Crystal	Method	Density [g/cm³]	E_hull (compound itself excluded from the hull) [meV/atom]	Cohesive energy of the solid [eV/atom]	D(EF) [per eV per atom]	observed
orthorhombic dicobalt phosphide	r2SCAN+rVV10	7.82	40	4.93	0.26	density 7.4 g/cm³ (pycnometry)